Simulation summary

triclinic magnesium zirconium nitride (Mg4ZrN4) in P-1, #2, N-site C (C_N), site 2i at 0.5 0.8 0.9, in the growth that favours it most
functional: r2SCAN with HSE06 band edges
formation energy with Fermi level at valence band top (charge 0): 1.93 eV
formation energy with Fermi level at valence band top (charge -1): 3.26 eV